{"formula": "Zr-O bond breaking by acid hydrolysis (H3O⁺, aqueous) in the Zr(OH)3-OZr(OH)3 cluster model of ZrO2", "case": "1 M etchant, +3 explicit H2O, hydrolytic cleavage", "xc": "LC-ωPBE-D3(BJ)/SMD//B3LYP-D4", "remark": "this method missed its lab check; includes the metal's uptake of water; the metal may hold too few waters; forms with a further bridge, which can be much lower, were left out", "ΔG(separated reactants → reactant complex) at 25 °C [kJ mol⁻¹]": -103.5, "relative Gibbs free energy of the Zr–O cleavage TS at 25 °C (separated reactants = 0) [kJ mol⁻¹]": -52.3}
{"formula": "Ta-substituted beta-Ga2O3 (C2/m, Ga-site fraction 2.5%, dopant concentration 9.5×10²⁰ cm⁻³)", "case": "periodically repeated neutral dopants, site with 6 O neighbors and point symmetry m, r2SCAN lattice constants of the pristine host, no SOC", "xc": "LAK on r²SCAN geometries", "remark": "not checked against measurements", "mean energy of the minority-spin Ta d level in the conduction band above the valence band edge [eV]": 5.47, "lower edge of the minority-spin Ta d resonance in the conduction band relative to the valence band maximum [eV]": 5.22, "upper edge of the minority-spin tantalum d level in the conduction band above the valence-band maximum [eV]": 5.79, "filling of the minority-spin CB level with Ta d character [%]": 0.0, "share on Ta of the minority-spin Ta d level in the conduction band [%]": 64}
{"formula": "a-InGaZnO (In:Ga:Zn = 5:1:6)", "case": "O atom (bonded to 1 In and 3 Zn; 2.97 Å from the defect) at an O vacancy holding one H (charge +1; as H on metal; the missing O was bonded to 2 In and 2 Zn; nearest metals In at 1.8 Å, In at 2.1 Å, Zn at 2.4 Å, Zn at 2.7 Å and Zn at 2.9 Å)", "xc": "r2SCAN", "remark": "such values missed their lab check; a learned potential made the glass; includes a lasting rearrangement of the glass; the sign means little, as η is near 1", "nuclear quadrupole coupling constant C_Q of ¹⁷O [MHz]": -1.82, "EFG tensor asymmetry": 0.96}
{"formula": "decomposition of N2* to 2 N* on Al-terminated Ni2Al3(10-11)", "xc": "rev-vdW-DF2", "remark": "this method missed its lab check", "transition-state energy relative to the adsorbed reactant [eV]": 1.11, "ETS − E(gas-phase reactant) [eV]": -0.13}
{"formula": "InAl3P4", "sg": "P-43m", "case": "interstitial Ru, an ordered alloy", "xc": "DD-RSH-CAM", "remark": "a lower state may be missing; this method missed its lab check on levels", "free-to-bound emission linewidth at 300 K (electron capture in charge state +1) [eV]": 0.29}
{"formula": "amorphous In-Ga-Zn oxide (In:Ga:Zn = 3:2:1)", "case": "O atom (bonded to 2 In, 1 Ga and 1 Zn; 3.88 Å from the defect) at interstitial H (charge -1; as H on metal; nearest metals Zn at 1.7 Å, Zn at 1.8 Å, Ga at 3.1 Å, Zn at 3.1 Å and Ga at 3.2 Å)", "xc": "r2SCAN", "remark": "such values missed their lab check; a learned potential made the glass; usually not the lowest form at this charge", "nuclear quadrupole coupling constant C_Q of ¹⁷O [MHz]": -2.69, "EFG tensor asymmetry": 0.77}
{"formula": "a-InGaZnO (In:Ga:Zn = 3:1:1)", "case": "Zn atom (bonded to 6 O; 3.52 Å from the defect) at an O vacancy holding one H (charge +1; as H on metal; the missing O was bonded to 2 In and 2 Zn; nearest metals Zn at 1.7 Å, Zn at 1.8 Å, In at 2.5 Å, In at 2.7 Å and Zn at 3.6 Å)", "xc": "HSE06 on r²SCAN geometries", "remark": "such values missed their lab check; a learned potential made the glass", "⁶⁷Zn NMR quadrupolar coupling parameter C_Q [MHz]": 15.6}
{"formula": "Si4O5N2/Si(001) interface", "case": "O atom (bonded to 2 Si at 1.61 to 1.62 Å with an angle of 163°; 2.7 Å from the defect's centre; 0.6 Å into the amorphous Si4O5N2 from the interface) at a regular Si-Si bond with added O (charge 0; 0.9 Å into the Si from the interface) in a stack", "xc": "PBEsol ΔSCF on HSE06 geometries", "remark": "atoms' shifts narrowly missed their lab check; one small model of the interface", "ΔEB(O 1s) referenced to the average line position inside the a-Si4O5N2 layer without the defect [eV]": -0.72, "initial-state O 1s CLS vs. the mean line of the defect-free a-Si4O5N2 interior [eV]": -0.07, "final-state term in ΔEB(O 1s), taking the interior mean of the defect-free amorphous Si4O5N2 as zero [eV]": -0.65}
{"formula": "cluster of 5 Mn atoms on the clean β-Si3N4(0001) surface", "case": "adsorbed without reacting with the surface", "xc": "PBEsol", "remark": "the same calculation in r2SCAN+rVV10 missed its lab check; an atom lies within the surface; the surface is metastable, as it has a lower form", "heaped or upright minus flat-lying energy difference [eV]": 1.44}
{"formula": "anatase titanium dioxide", "case": "vacancy on the titanium sublattice, total spin moment of 1 μB in the -1 charge state and 0 μB in the -2 charge state, with a metastable structure in the -2 charge state", "xc": "HISS", "remark": "one charge is never the lowest (negative U); the host also self-traps holes; such values missed their lab check", "classical (Franck-Condon) emission energy for radiative hole capture at charge -2 [eV]": 1.18}
{"formula": "hexagonal lanthana", "sg": "P-3m1", "case": "cobalt atom occupying a lanthanum lattice site, charge 0, spin 2, about Cs symmetry, nucleus: O with 1 Co at 1.95 Å and 3 La at 2.35 to 2.36 Å, 1.95 Å from the atom with the most spin", "xc": "HSE06", "¹⁷O A_iso [MHz]": -13.7, "electron–nuclear dipolar coupling constant T for ¹⁷O (A∥ = A_iso + 2T) [MHz]": -5.00, "quadrupolar coupling constant χ of oxygen-17 [MHz]": -3.21, "asymmetry parameter of the electric-field-gradient (EFG) tensor": 0.44, "integrated spin magnetization in the atom's Voronoi volume [electrons]": 0.165, "s-projected spin magnetization within the atom's PAW sphere [electrons]": 0.007}
{"formula": "Be/Ti co-doped zinc-blende AlN (8.33% Be and 8.33% Ti, as fractions of cation sites)", "case": "fully relaxed, single Al40Be4Ti4N48 SQS", "xc": "LDA", "remark": "not checked against measurements", "unit-cell parameter a [Å]": 4.330}
{"formula": "H-doped perovskite SrZrO3 (2 interstitial H, 1 Sr-site vacancy in 8 formula units)", "case": "unstressed, most stable arrangement identified, Pm space group", "xc": "r²SCAN+rVV10", "remark": "not checked against measurements", "average length of the bonds to strontium [Å]": 2.668, "shortest nearest-neighbour bond length at Sr sites [Å]": 2.515, "effective coordination number of Sr": 8, "maximum strontium offset with respect to its site in the ideal structure [Å]": 0.33, "average length of the bonds to zirconium [Å]": 2.094, "shortest nearest-neighbour bond length at Zr sites [Å]": 2.033}
{"formula": "the aqueous cleavage of the B-F bond of [BF3-F]⁻ by water (helped by HF)", "case": "3 further explicit waters, etchant at 1 mol/L, direct path with no adduct", "xc": "r²SCAN-D4/SMD//B3LYP-D4", "remark": "this method missed its lab check; the change with temperature is unreliable", "log10 of the Eyring rate constant per bond (s⁻¹) at 80 °C and 1 M etchant": -8.2}
{"formula": "the reaction SiI2OCH3* → CH3O* + SiI2* on Si-terminated HfSi(210) (axes b < c < a)", "xc": "r²SCAN+rVV10//rev-vdW-DF2", "remark": "the same calculation in rev-vdW-DF2 missed its lab check", "transition-state energy relative to the adsorbed reactant [eV]": 0.78}
{"formula": "insertion B(CH3)3(g) + GeH2(g) → CH3B(CH3)GeH2CH3(g)", "xc": "transition-state theory with Eckart tunneling on r²SCAN-D4//ωB97X-D3(BJ)", "remark": "the same calculation in ωB97M-V missed its lab check on rates; overstated, as the saddle lies below the reactants; may be far slower at low pressure", "log10 k at 100 °C (high-pressure limit, k in cm³ molecule⁻¹ s⁻¹)": -9.4, "log10 k at 200 °C (high-pressure limit, k in cm³ molecule⁻¹ s⁻¹)": -9.4, "log10 k at 300 °C (high-pressure limit, k in cm³ molecule⁻¹ s⁻¹)": -9.4, "log10 k at 400 °C (high-pressure limit, k in cm³ molecule⁻¹ s⁻¹)": -9.6}
{"formula": "titanium aluminide", "sg": "P4/mmm", "case": "L1_0 structure, uniaxial compression along [001], other stresses relaxed", "xc": "r2SCAN", "transverse strain along [100] at 0.8% compressive strain [%]": 0.3, "transverse strain along [100] at 2% compressive strain [%]": 0.7, "transverse strain along [100] at 4% compressive strain [%]": 1.4, "transverse strain along [100] at 6% compressive strain [%]": 2.2, "transverse strain along [100] at 8% compressive strain [%]": 3.1, "transverse strain along [100] at 10% compressive strain [%]": 4.0}
{"formula": "gas-phase reaction Co(tmeda)Cl2 + AlH(CH3)2 → CoH(tmeda)Cl + Al(CH3)2Cl", "case": "tmeda: tetramethylethylenediamine", "xc": "PW6B95-D3(BJ)//ωB97X-D3(BJ)", "remark": "not checked against measurements", "ΔH of reaction at 298 K [kJ mol⁻¹]": 12.3}
{"formula": "the reaction Ru(acac)2(CO)2* → Ru(CH3C(O)CC(CH3)O)(acac)(CO)2* + H* on Al-terminated RuAl(100) precovered with 1.9 CH3CH(CH2)CH3 per nm²", "case": "1.61 nm² cell, acac: acetylacetonate", "xc": "RPBE//rev-vdW-DF2", "remark": "any barrier to entering the layer is left out", "ETS − E(gas-phase reactant) [eV]": -0.01}
{"formula": "amorphous In-Ga-Zn oxide (In:Ga:Zn = 1:3:6)", "case": "O atom (bonded to 1 Ga and 3 Zn; 3.66 Å from the defect) at an O vacancy (charge +2; the missing O was bonded to 1 Ga and 3 Zn; nearest metals Zn at 2.2 Å, Ga at 2.3 Å, Zn at 2.5 Å, Zn at 2.6 Å and Ga at 3.1 Å)", "xc": "LAK on r²SCAN geometries", "remark": "such values missed their lab check; a learned potential made the glass; includes a lasting rearrangement of the glass; the sign means little, as η is near 1", "nuclear quadrupole coupling constant C_Q of ¹⁷O [MHz]": -2.49}
{"formula": "dissociation of adsorbed CHNH into adsorbed CNH and H on Pt(111)", "xc": "harmonic transition-state theory on r²SCAN+rVV10//rev-vdW-DF2", "remark": "the same calculation in rev-vdW-DF2 missed its lab check on barriers", "log10 k_fwd (s⁻¹) at 200 °C": 5.2, "log10 k_fwd (s⁻¹) at 300 °C": 6.6, "log10 k_fwd (s⁻¹) at 400 °C": 7.6, "log10 of the backward rate constant in site⁻¹ s⁻¹ at 300 °C and unit coverages": 3.8}
{"formula": "Au(C10H13N2O8)(OH)³⁻ (aq)", "case": "linear, singlet, ligand bound by 1 carboxyl O, protonated at amine N; ligand, in any protonation state: ethylenediaminetetraacetate", "xc": "B3LYP-D4/C-PCM with no outer waters", "Au–O_carboxyl bond distance [Å]": 2.052, "d(Au–OH) [Å]": 2.012}
{"formula": "the transition state of the gas-phase ligand exchange Ti(CH3)2Cp2 + SiH3N(CH3)2 → Ti(N(CH3)2)(CH3)Cp2 + SiH3CH3", "case": "singlet path", "xc": "ωB97X-D3(BJ)", "bond-forming Si···C distance [Å]": 2.25, "forming-bond Si-C Mayer BO": 0.54}
{"formula": "interstitial hydrogen near the interfaces of a Hf0.5Zr0.5O2/SiO2 bilayer dielectric on Si(001)", "case": "1.3 Å into the amorphous SiO2 from interface 1, the upper (001) face of Si against SiO2, bonded to 1 Si at charge +1, bonded to 1 Si at charge -1, Fermi level at the VBM of Si, against H2 molecules", "xc": "HSE06", "remark": "one site in one model; not converged with the cell's size; its depth differs with its charge; not checked against measurements", "formation energy (q = -1) [eV]": 1.79}
{"formula": "amorphous In-Ga-Zn oxide (In:Ga:Zn = 1:3:2)", "case": "O atom (bonded to 2 In and 1 Ga; to 2 In and 2 Ga without the defect; 3.58 Å from the defect) at interstitial H (charge -1; as H on metal; nearest metals Zn at 1.7 Å, Zn at 1.7 Å, Ga at 2.6 Å, Ga at 3.0 Å and Zn at 3.6 Å)", "xc": "LAK on r²SCAN geometries", "remark": "such values missed their lab check; a learned potential made the glass; usually not the lowest form at this charge; the sign means little, as η is near 1", "nuclear quadrupole coupling constant C_Q of ¹⁷O [MHz]": -3.47}
{"formula": "aqueous conversion of [Hf(C6H5O3)(OH)3(H2O)] (distorted octahedral, singlet, ligand bound by 1 carbonyl O and 1 phenolic O) to [Hf(C6H5O3)(OH)3] (trigonal bipyramidal, singlet, ligand bound by 1 carbonyl O and 1 phenolic O)", "case": "balanced by liquid water; ligand, in any protonation state: maltolate", "xc": "PBE0-D3(BJ)/SMD//B3LYP-D4 with no outer waters", "remark": "not checked against measurements", "standard Gibbs energy change at 25 °C [kJ mol⁻¹]": 10.4}
{"formula": "α-cristobalite SiO2(101) with 4.9 single silanols per nm²", "case": "C atom (bonded to H, O and 2 C) of intact adsorbed GaMe2(OiPr), coverage 0.61 per nm²", "xc": "r²SCAN ΔSCF on r²SCAN+rVV10 geometries", "remark": "not checked against measurements", "core-level C 1s binding-energy shift (relative to C bonded to H, O and 2 C in gaseous GaMe2(OiPr)) [eV]": 0.22, "initial-state part of the C 1s shift (relative to C bonded to H, O and 2 C in gaseous GaMe2(OiPr)) [eV]": 0.82, "final-state (screening) part of the C 1s shift (relative to C bonded to H, O and 2 C in gaseous GaMe2(OiPr)) [eV]": -0.60}
{"formula": "cyclo[C(CH3)CH(SiI)CHCHCH]* on Sc/Si-terminated ScSi (010) (cell axes c < a < b)", "xc": "rev-vdW-DF2", "remark": "an adsorbate has partly split; some starts fell apart, so it may be short-lived", "net Bader charge of the adsorbate [e]": -1.44, "work function shift on adsorption at 1 adsorbate per 1.16 nm² [eV]": 0.73, "harmonic ν_max of the adsorbate [cm⁻¹]": 3093}
{"formula": "a-InGaZnO (In:Ga:Zn = 10:1:1)", "case": "O atom (bonded to 2 In, 1 Ga and 1 Zn; 3.33 Å from the defect) at an O vacancy holding two H (charge +2; as one H on metal and a hydroxyl; the missing O was bonded to 3 In and 1 Ga; nearest metals Ga at 1.8 Å, In at 2.2 Å, In at 2.5 Å, In at 2.8 Å and In at 3.6 Å)", "xc": "HSE06 on r²SCAN geometries", "remark": "such values missed their lab check; a learned potential made the glass; includes a lasting rearrangement of the glass", "nuclear quadrupole coupling constant C_Q of ¹⁷O [MHz]": 2.26}
{"formula": "wurtzite aluminum nitride", "case": "carbon atom occupying a nitrogen lattice site adjacent to a germanium atom occupying an aluminum lattice site, charge +1, spin 1/2, about Cs symmetry, nucleus: Al with 4 N at 1.88 to 1.93 Å, 4.81 Å from the atom with the most spin", "xc": "HSE06", "remark": "the isotropic part lacks core polarization", "isotropic component of the aluminum-27 hyperfine interaction [MHz]": 3.13, "b(²⁷Al) = (A∥ − A_iso)/2 [MHz]": 1.37}
{"formula": "amorphous In-Ga oxide (In:Ga = 3:1)", "case": "In atom (bonded to 6 O; 3.71 Å from the defect) at an O vacancy holding two H (charge +2; as one H on metal and a hydroxyl; the missing O was bonded to 2 In and 2 Ga; nearest metals Ga at 1.8 Å, In at 2.4 Å, Ga at 2.4 Å, In at 2.4 Å and Ga at 3.4 Å)", "xc": "HSE06 on r²SCAN geometries", "remark": "such values missed their lab check, which had only other elements; a learned potential made the glass", "¹¹⁵In nuclear quadrupole coupling constant (C_Q) [MHz]": -297}
{"formula": "organosilicate glass (SiCOH) with CH3/Si = 1 (Si22C22O33H66 model)", "case": "reaction Si-O + H2S → Si-SH + H-O of one molecule with one Si-O bond, for one representative 1.61 Å Si–O bond, attacked Si coordinated by 3 O and 1 C, leaving O by 2 Si, Si–O–Si angle 149°", "xc": "r²SCAN+rVV10", "remark": "barely checked against measurements; the glass is a bond-switching model; probably about 0.2 eV too low, to judge by coupled cluster on molecules; a higher saddle may lie on the way", "reaction barrier measured from the free molecule and the empty glass [eV]": 1.79, "activation energy Ea from the lowest-energy pre-reaction state at the bond [eV]": 2.21}